Calculated properties

| compound | theory | work of separation (WoS) [J m⁻²] | minimum atom–atom distance between film and substrate [angstrom] | work function of Pt minus that of NiSi [eV] |
|---|---|---|---|---|
| Pt(111) deposited on NiSi(011), lattice match 2 | r²SCAN+rVV10 | 4.16 | 2.27 | 1.10 |